Q: What does PBEsol on HSE06 geometries give for Sn on Hf's site next to Zr on Hf's site in monoclinic HfO2 (P21/c) (charge -1, spin 1/2, about C1 symmetry, nucleus: Hf with 7 O at 2.06 to 2.23 Å, 4.0 Å from the atom with the most spin) (remark: this charge is never the stable one; the isotropic part lacks core polarization)?
A: The A_iso(¹⁷⁷Hf) is 7.87 MHz and the ¹⁷⁷Hf anisotropic hyperfine parameter b (A∥ = a + 2b) is 0.83 MHz.